Simulation summary

r2SCAN run on Ca4IrAlSi2 in I4/mcm, tetragonal finished: magnetization M = 0.00 μB per atom